Computed values

RbMgAsI6 (#149), H(i) center
functional: r2SCAN+rVV10 with HSE06 band edges
unpaired-electron count n_unp at a net charge of +1: 0.00
unpaired-electron count n_unp at a net charge of 0: 1
unpaired-electron count n_unp at a net charge of -1: 0.00